DFT results

crystal	space group	method	result
Y2O2(SO4)	I-42m	DFT-r2SCAN	hole effective mass in the ab plane 2.1 m_e; effective hole mass along the crystallographic c axis 43 m_e
C₁₄H₁₃BrClN₃O₃	P1̄	r2SCAN+rVV10	hole effective mass m_h* at 3° to the [011̄] axis 4.5 m_e; effective hole mass along a direction 5° from the a axis 9.0 m_e; hole effective mass m_h* at 23° to the [011] axis 29 m_e
ordered Mg₀.₁₂₅Cd₀.₈₇₅O	P3m1	DFT-r2SCAN	hole effective mass in the ab plane 1.6 m_e; effective hole mass along the crystallographic c axis 3.5 m_e
γ-Na2B4O7	P-1	DFT-r2SCAN	effective hole mass along a direction 5° from the a axis 10 m_e; hole effective mass m_h* at 21° to the [111] axis 26 m_e
ordered K₀.₅Li₀.₅FeBr₄	P3̄	r2SCAN+U+rVV10	hole effective mass in the ab plane 4.5 m_e; effective hole mass along the crystallographic c axis 3.6 m_e
LiCdBO3	P-6	DFT-r2SCAN	hole effective mass in the ab plane 2.0 m_e; effective hole mass along the crystallographic c axis 2.6 m_e
C₁₂H₁₀Cl₂CsN₂O₄	P1̄	r2SCAN+rVV10	effective hole mass parallel to a 1.6 m_e
Na4PbGe2Se6	C2	r2SCAN+rVV10	hole effective mass m_h* at 9° to the [101] axis 0.61 m_e; b-axis hole mass m_h,b 1.9 m_e; hole effective mass m_h* at 16° to the [101̄] axis 2.5 m_e